Simulation summary

- N_O near the SiO₂/Si₃N₄ interface, at a depth of 0.3 Å in amorphous Si₃N₄ from interface 2, 2-fold coordinated by Si: HSE06 hybrid DFT (remark: one site in one model; this method missed its lab check) Fermi level above the amorphous Si₃N₄ VBM at which charge states 0 and -1 have equal formation energy 1.47 eV, conduction band minimum of amorphous Si₃N₄ minus the (0/-1) charge transition level 2.97 eV, Fermi level above the amorphous SiO₂ VBM at which charge states 0 and -1 have equal formation energy 3.80 eV, conduction band minimum of amorphous SiO₂ minus the (0/-1) charge transition level 3.67 eV
- interstitial H near the interface of amorphous Al2O3 on amorphous Si3N4, 3.8 Å into the amorphous Si3N4 from interface 2, bonded to 1 N at charge +1, bonded to 1 Si at charge -1: HSE06 hybrid DFT (remark: one site in one model; not converged with the cell's size; its depth differs with its charge; this method missed its lab check) Fermi level above the amorphous Si₃N₄ VBM at which charge states +1 and -1 have equal formation energy 2.03 eV, conduction band minimum of amorphous Si₃N₄ minus the (+1/-1) charge transition level 2.41 eV, Fermi level above the amorphous Al₂O₃ VBM at which charge states +1 and -1 have equal formation energy 4.16 eV, conduction band minimum of amorphous Al₂O₃ minus the (+1/-1) charge transition level 1.28 eV